Calculated properties

SrRuTeO$_{6}$ in P312, neutral Te$_{i}$ center, 27-atom simulation cell, with respect to the elemental phases
functional: r2SCAN+D3(BJ)
remark: doubtful: it includes the strain energy of another functional's geometry
formation energy E$_{f}$: 4.0 eV

MgZn$_{5}$S$_{2}$Se$_{4}$ in Cm, neutral V$_{Zn}$ center (site 3 of 5), 24-atom simulation cell, with respect to the elemental phases
functional: vdW-DF2
remark: doubtful: it includes the strain energy of another functional's geometry
formation energy E$_{f}$: 3.6 eV

AgSn$_{2}$Sb$_{3}$ in Cc, neutral V$_{Sn}$ center (site 1 of 2), 36-atom simulation cell, with respect to the elemental phases
functional: LDA
remark: doubtful: it includes the strain energy of another functional's geometry
formation energy E$_{f}$: 1.3 eV

RbAmCO$_{5}$ in P6$_{3}$/mmc, neutral V$_{C}$ center, 48-atom simulation cell, with respect to the elemental phases
functional: r2SCAN
remark: doubtful: it includes the strain energy of another functional's geometry
formation energy E$_{f}$: 6.3 eV

tantalum diarsenide in C2/m, neutral V$_{As}$ center (8-fold site), supercell size: 36 atoms, chemical potential limit: Ta-rich
functional: MS0
remark: doubtful: it includes the strain energy of another functional's geometry
formation energy E$_{f}$: 2.5 eV

rubidium hexafluorobismuthate in R-3, neutral O$_{i}$ center, 24-atom simulation cell, with respect to the elemental phases
functional: r2SCAN
formation energy E$_{f}$: 2.3 eV

CsK$_{2}$CdF$_{5}$ in Immm, neutral K$_{Cs}$ center, 36-atom simulation cell, with respect to the elemental phases
functional: r2SCAN
formation energy E$_{f}$: 0.3 eV

Cs$_{4}$Rb$_{2}$SbBi in P-6m2, neutral V$_{Sb}$ center, 32-atom simulation cell, with respect to the elemental phases
functional: HSE06
remark: doubtful: it includes the strain energy of another functional's geometry
formation energy E$_{f}$: 2.5 eV

TaNb$_{2}$MoS$_{8}$ in Pmm2, neutral Nb$_{i}$ center, 24-atom simulation cell, with respect to the elemental phases
functional: optB88-vdW
remark: doubtful: it includes the strain energy of another functional's geometry
formation energy E$_{f}$: -2.0 eV

copper silver sulfide in Cmcm, neutral V$_{Ag}$ center, 24-atom simulation cell, with respect to the elemental phases
functional: PET-OMAD-S (machine-learned potential)
formation energy E$_{f}$: 0.1 eV

Y$_{6}$NiSn$_{2}$ in P-62m, neutral V$_{Y}$ center (14-fold site), 27-atom simulation cell, with respect to the elemental phases
functional: GAM
remark: doubtful: it includes the strain energy of another functional's geometry
formation energy E$_{f}$: 2.7 eV

CaLa$_{2}$Cu$_{2}$Al$_{7}$ in C2/m, neutral Ca$_{La}$ center, 36-atom simulation cell, with respect to the elemental phases
functional: PBEsol
formation energy E$_{f}$: 0.5 eV

Ta$_{3}$NbW$_{8}$ in P3m1, neutral V$_{W}$ center (site 2 of 8), 36-atom simulation cell, with respect to the elemental phases
functional: r2SCAN
formation energy E$_{f}$: 4.8 eV

Fe$_{7}$Co in Pmmm, neutral V$_{Co}$ center, supercell size: 32 atoms, chemical potential limit: Co-rich
functional: r2SCAN
formation energy E$_{f}$: 2.5 eV

Cd2Hg3Zn2Te7 in Cm, neutral Te vacancy (site 3 of 7), 42-atom cell, from the pure elements
functional: LDA
remark: doubtful: it includes the strain energy of another functional's geometry
formation energy E$_{f}$: 2.2 eV

KH$_{3}$Cu$_{2}$P$_{2}$O$_{8}$F$_{2}$ in C2/m, neutral V$_{H}$ center (1-fold site), 36-atom simulation cell, with respect to the elemental phases
functional: LDA
remark: doubtful: it includes the strain energy of another functional's geometry
formation energy E$_{f}$: 1.8 eV